DFT results

| formula | space group | system | method | calculated band gap [eV] | experimental value |
|---|---|---|---|---|---|
| ordered In0.5Al0.5N | R3m, rhombohedral | (10-10) plane strained biaxially by -1.5% | GW (G₀W₀@PBE) | 1.80 | In0.5Al0.5N (alloy, wurtzite, P63mc): optical gap = 2.56 eV (film, sputtered on sapphire, degenerate n-type 10^20-10^21 cm-3, Burstein-Moss shifted) |
| AgAl2Sc3Se8 | R3m, rhombohedral | - | HSE06 | 1.14 | - |